We ran HSE06-D3(BJ)//r²SCAN+rVV10 on the etch step (*O)3Si(OH) + HBr(g) → (*O)3SiBr + H2O(g) (HBr replacing OH) on α-cristobalite SiO2(101) with 4.9 single Si-OH groups per nm² (surface unit cell of 1.63 nm²) (remark: r2SCAN+rVV10 missed its lab check on barriers) and found that its E(TS) − E(adsorbed state) is 1.00 eV, its apparent activation barrier relative to the separated reactants is 0.57 eV and its ETS − E_products(ads) is 0.94 eV.
We ran HSE06-D3(BJ)//r²SCAN+rVV10 with a ωB97M-V cluster correction on the reaction Si-H* + SiH3(NiPr2) → Si-SiH3* + HNiPr2 (ligand exchange on a hydrogen-ended surface) on Si(111):H (one H per top-layer Si) (1.15 nm² surface cell) (remark: not checked against measurements; a lower path may exist) and found that its E_act (adsorbed reactants → TS) is 1.19 eV, its transition state energy ETS referenced to the non-interacting reactants is 0.68 eV, its transition-state energy relative to the adsorbed products is 1.02 eV and its maximum rise in energy from any state to a later one on the full reaction and desorption profile is 1.19 eV.